Calculated properties

harmonic transition-state theory on RPBE//rev-vdW-DF2 predicts that the reaction CH3CH2I* → CH2CH2I* + H* on Ru(0001) precovered with 2.5 acac per nm² (1.59 nm² cell, acac: acetylacetonate) (remark: the barrier may be too high, as the path starts above the reactants' lowest state) has a log10 of the reactive sticking probability at 300 °C, assuming no blocking by the layer of -18.1.